{"formula": "underdense amorphous InGaZnO4 of density 5.24 g/cm³", "case": "O atom (neighbours Zn at 2.01 Å (which has 4 O), Zn at 2.01 Å (4 O), In at 2.15 Å (6 O), In at 2.24 Å (6 O); 2.38 Å from the defect) at an O vacancy (charge +2; the missing O was bonded to 2 In and 1 Zn; nearest metals In at 2.0 Å, In at 2.1 Å, Zn at 2.3 Å, Ga at 3.1 Å and Zn at 3.2 Å), 1 eV broadening, energies calibrated against the measured ZnO peak", "xc": "r2SCAN with a full core hole", "remark": "not checked against measurements; a learned potential made the glass; includes a lasting rearrangement of the glass", "O K-edge σ_abs at peak 1 of 3 [Mb]": 1.19, "oxygen K-edge photoabsorption cross section at peak 2 of 3 [Mb]": 0.78, "absolute height of the 3rd of 3 oxygen K-edge absorption peaks [Mb]": 0.53}